First-principles data

When dissociative electron attachment to gas-phase SiF2Cl2 yielding F⁻ and SiFCl2 is calculated with B2GP-PLYP-D3(BJ)//ωB97X-D3(BJ) (remark: not checked against measurements), the thermochemical threshold energy at 0 K is 3.33 eV.
When the process e⁻ + RuCl3(OH) → RuCl3⁻ + OH (DEA, gas phase) is calculated with ωB97M-V//ωB97X-D3(BJ) (remark: not checked against measurements), the thermochemical threshold energy at 0 K is -1.28 eV.
When the gas-phase dissociative ionization e⁻ + ZrMeF → ZrF⁺ + CH3 + 2 e⁻ is calculated with CCSD(T)//ωB97X-D3(BJ) (remark: not checked against measurements; a ground state's spin is unsure), the thermochemical threshold energy at 0 K is 9.65 eV.
When the gas-phase electron-impact dissociative ionization e + CFClBr → CFCl⁺ + Br + 2e is calculated with B2GP-PLYP-D3(BJ)//ωB97X-D3(BJ) (remark: not checked against measurements), the thermochemical threshold energy at 0 K is 11.89 eV.
When the gas-phase dissociative ionization e⁻ + ZrF4(NHMe2) → ZrF3(NHMe2)⁺ + F + 2 e⁻ is calculated with B2GP-PLYP-D3(BJ)//ωB97X-D3(BJ) (remark: not checked against measurements), the thermochemical threshold energy at 0 K is 12.41 eV.
We ran B2GP-PLYP-D3(BJ)//ωB97X-D3(BJ) on the gas-phase electron-impact dissociative ionization e + WCl6 → WCl5⁺ + Cl + 2e (remark: not checked against measurements) and found that its thermochemical threshold energy at 0 K is 10.71 eV.
When the gas-phase dissociative electron attachment e⁻ + InMeCl2 → InCl2 + CH3⁻ is calculated with B2GP-PLYP-D3(BJ)//ωB97X-D3(BJ) (remark: not checked against measurements), the thermochemical threshold energy at 0 K is 2.66 eV.
We ran PBE0-D3(BJ)//ωB97X-D3(BJ) on the gas-phase dissociative electron attachment e⁻ + nBu → CH3CH2CH2CH + H⁻ (parent molecule: butyl radical) (remark: not checked against measurements; a ground state's spin is unsure) and found that its thermochemical threshold energy at 0 K is 3.90 eV.
We ran r2SCAN-D4//ωB97X-D3(BJ) on the gas-phase ion-pair formation e⁻ + ZrOBr → ZrBr⁺ + O⁻ + e⁻ (remark: not checked against measurements) and found that its thermochemical threshold energy at 0 K is 12.95 eV.
When the gas-phase dissociative ionization e⁻ + Mo(NtBu)(OH) → Mo(OH)⁺ + NtBu + 2 e⁻ is calculated with r2SCAN-D4//ωB97X-D3(BJ) (remark: not checked against measurements), the thermochemical threshold energy at 0 K is 12.49 eV.
When the gas-phase electron-impact dissociative ionization e + TaCl4(NH2) → TaCl3(NH2)⁺ + Cl + 2e is calculated with PBE0-D3(BJ)//ωB97X-D3(BJ) (remark: not checked against measurements), the thermochemical threshold energy at 0 K is 10.60 eV.
We ran ωB97M-V//ωB97X-D3(BJ) on the gas-phase ion-pair formation e⁻ + SiMe2(OMe)2 → SiMe(OMe)2⁺ + CH3⁻ + e⁻ (remark: not checked against measurements) and found that its thermochemical threshold energy at 0 K is 9.91 eV.
When the gas-phase dissociative ionization e⁻ + Hf(NMe2)3(OEt) → Hf(NMe2)3 + OEt⁺ (rearranged) + 2 e⁻ is calculated with ωB97M-V//ωB97X-D3(BJ) (remark: not checked against measurements), the thermochemical threshold energy at 0 K is 11.57 eV.
When the gas-phase dissociative electron attachment e⁻ + SeO2F2 → SeOF2 + O⁻ is calculated with ωB97M-V//ωB97X-D3(BJ) (remark: not checked against measurements), the thermochemical threshold energy at 0 K is 0.56 eV.
We ran r2SCAN-D4//ωB97X-D3(BJ) on the gas-phase dissociative ionization e⁻ + MoCl(PMe3)2 → MoCl(PMe3) + PMe3⁺ + 2 e⁻ (remark: not checked against measurements) and found that its thermochemical threshold energy at 0 K is 8.44 eV.
When the gas-phase dissociative ionization e⁻ + W(CO)5(NCMe) → W(CO)4(NCMe)⁺ + CO + 2 e⁻ (NCMe: acetonitrile) is calculated with PBE0-D3(BJ)//ωB97X-D3(BJ) (remark: not checked against measurements), the thermochemical threshold energy at 0 K is 9.11 eV.
When the appearance of O⁺ from gaseous MoOS2 under electron impact (co-products: MoS2 + 2 e⁻) is calculated with PBE0-D3(BJ)//ωB97X-D3(BJ) (remark: not checked against measurements), the thermochemical threshold energy at 0 K is 19.47 eV.
We ran B2GP-PLYP-D3(BJ)//ωB97X-D3(BJ) on the gas-phase dissociative ionization e⁻ + MoSF2 → MoSF⁺ + F + 2 e⁻ (remark: not checked against measurements; spin-contaminated) and found that its thermochemical threshold energy at 0 K is 13.74 eV.
When the gas-phase dissociative ionization e⁻ + Zn(NHtBu) → Zn⁺ + NHtBu + 2 e⁻ is calculated with ωB97M-V//ωB97X-D3(BJ) (remark: not checked against measurements), the thermochemical threshold energy at 0 K is 10.16 eV.
When the gas-phase dissociative electron attachment e⁻ + CF2=CH → C2HF⁻ + F (parent molecule: 2,2-difluorovinyl radical) is calculated with r2SCAN-D4//ωB97X-D3(BJ) (remark: not checked against measurements), the thermochemical threshold energy at 0 K is 3.08 eV.
When the gas-phase dissociative ionization e⁻ + ZnCpEt → ZnEt⁺ + Cp + 2 e⁻ is calculated with B2GP-PLYP-D3(BJ)//ωB97X-D3(BJ) (remark: not checked against measurements), the thermochemical threshold energy at 0 K is 9.99 eV.
We ran CCSD(T)//ωB97X-D3(BJ) on the gas-phase dissociative ionization e⁻ + XeF2 → XeF⁺ + F + 2 e⁻ (remark: not checked against measurements) and found that its thermochemical threshold energy at 0 K is 12.79 eV.
When the appearance of O⁺ from gaseous SiF3O under electron impact (co-products: SiF3 + 2 e⁻) is calculated with B2GP-PLYP-D3(BJ)//ωB97X-D3(BJ) (remark: not checked against measurements), the thermochemical threshold energy at 0 K is 18.50 eV.
We ran B2GP-PLYP-D3(BJ)//ωB97X-D3(BJ) on the process e⁻ + YCl2(NCO) → YCl2⁻ + NCO (DEA, gas phase) (remark: not checked against measurements) and found that its thermochemical threshold energy at 0 K is 3.86 eV.
When the gas-phase dissociative ionization e⁻ + AsH2(NEt2) → AsH(NEt2)⁺ + H + 2 e⁻ is calculated with r2SCAN-D4//ωB97X-D3(BJ) (remark: not checked against measurements), the thermochemical threshold energy at 0 K is 9.30 eV.
When the gas-phase dissociative electron attachment e⁻ + AlMe2Cl → AlMe2⁻ + Cl is calculated with ωB97M-V//ωB97X-D3(BJ) (remark: not checked against measurements), the thermochemical threshold energy at 0 K is 4.44 eV.
When dissociative electron attachment to gas-phase TiF3 yielding TiF2⁻ + F is calculated with PBE0-D3(BJ)//ωB97X-D3(BJ) (remark: not checked against measurements), the thermochemical threshold energy at 0 K is 5.37 eV.
We ran PBE0-D3(BJ)//ωB97X-D3(BJ) on gas-phase AlCl2⁺ production via e⁻ + AlCl2(OSiH3) → AlCl2⁺ + SiH3O + 2e⁻ (remark: not checked against measurements) and found that its thermochemical threshold energy at 0 K is 13.35 eV.
When dissociative electron attachment to gas-phase OsOCl yielding OsCl⁻ + O is calculated with r2SCAN-D4//ωB97X-D3(BJ) (remark: not checked against measurements), the thermochemical threshold energy at 0 K is 4.54 eV.
We ran ωB97M-V//ωB97X-D3(BJ) on dissociative electron attachment to gas-phase RuCl3(NH2) forming NH2⁻ and RuCl3 (remark: not checked against measurements) and found that its thermochemical threshold energy at 0 K is 1.79 eV.
When the appearance of O⁺ from gaseous TaO(OH) under electron impact (co-products: Ta(OH) + 2 e⁻) is calculated with PBE0-D3(BJ)//ωB97X-D3(BJ) (remark: not checked against measurements), the thermochemical threshold energy at 0 K is 21.93 eV.
When the electron-induced heterolytic cleavage NbS2 → NbS⁺ + S⁻ in the gas phase is calculated with PBE0-D3(BJ)//ωB97X-D3(BJ) (remark: not checked against measurements), the thermochemical threshold energy at 0 K is 10.17 eV.